At the r2SCAN+rVV10 level, RuO4 adsorbed on a full inhibitor layer of trimethoxy(phenyl)silane (bound by SiPh(OMe)3 + H* → SiC8H11O2* + CH4O; 2.1 per nm²), less one molecule per cell, on OH-terminated amorphous SiO2 (4.1 OH nm⁻²) (slab cell with a surface area of 1.45 nm²) (remark: one patch of a glass that a learned potential made; the reference layer relaxed to a lower form; the slab has a lower form) shows a shortest distance from the molecule's Ru to the surface's O of 3.12 Å, a height of the precursor's Ru above the undisturbed layer's top heavy atom of -3.0 Å and a net Bader charge of the adsorbed molecule of -0.04 e.